Within B3LYP-D4/C-PCM, the first transition state in the aqueous cleavage of the Zr-O bond of Zr(OH)2F-OZr(OH)3 (a cluster model of ZrO2) by F⁻ (3 further explicit waters, etchant at 1 mol/L, a path on which the metal first binds the new group; at this point: Zr-F forms) is found to have a Zr–O distance to the leaving group of 2.175 Å, a magnitude of the imaginary wavenumber of 72 cm⁻¹, a length of the forming Zr–F bond of 3.382 Å and a forming bond–leaving group bond angle of 91 deg.